Computed values

At the HSE06 level, VMo2O6 (P42/mnm) shows a calculated bandgap energy of 0.00 eV.
At the r2SCAN level, Y₂Ru₅Zn₅ (Pmmm, no. 47) shows an average QTAIM atomic volume of Y of 15.5 Å³, an average QTAIM atomic volume of Ru of 19.6 Å³ and an average QTAIM atomic volume of Zn of 13.8 Å³.
According to r2SCAN+rVV10, HfHCl3 (Ima2) has an electron effective mass along c of 1.0 m₀, an effective electron mass in the a direction of 3.2 m₀ and an electron m* (∥ b) of 3.9 m₀.
At the r2SCAN+U level, Ni₄Pd₂O₉ (P-3c1, no. 165) shows a calculated bandgap energy of 0.00 eV.
According to r2SCAN, SrNiPt (P6₃/mmc, no. 194) has a shear modulus of 38.8 GPa, a modulus of elasticity in tension of 101 GPa, a transverse contraction ratio of 0.30, a density ρ of 8.74 g/cc, a bulk modulus B of 78.3 GPa and a universal anisotropic index of 0.48.
According to r2SCAN, ordered LaSn₀.₂₅Si₀.₇₅ (Cm, no. 8) has a Vzz at the Sn nucleus of -16.1 ×10²¹ V/m² and an asymmetry parameter of the electric field gradient at Sn of 0.61.
According to r2SCAN+rVV10 shifted to the HSE06 gap, K₃Al₂Bi₃ (Cmcm, no. 63) has a refractive index for 589 nm light polarised parallel to the a-axis of 3.59, a refractive index nb at 589 nm of 3.54 and a refractive index along the c axis at 589 nm of 4.95.
At the r2SCAN+rVV10 level, BaPdNpTe₃ (P2₁/m, no. 11) shows a magnetic moment of 0.65 Bohr magnetons per atom.
At the r2SCAN+U level, MgV₈(PO₄)₁₂ (P1, no. 1) shows a magnetic moment of 0.09 Bohr magnetons per atom.
According to r2SCAN, VNiZn (Pmmn, no. 59) has an abs(CQ) for Zn of 1.70 MHz and a maximum zinc nuclear quadrupole resonance (NQR) frequency of 0.483 MHz.
According to r2SCAN, Ag₃Al₂F₉ (R-3c, no. 167) has a CBM effective mass of 0.51 m₀.
According to r2SCAN, BaPdIn₆ (P4/mmm, no. 123) has a CIE 1976 lightness of 83, an a* value of 1, a b* value of -1 and a C* of 2.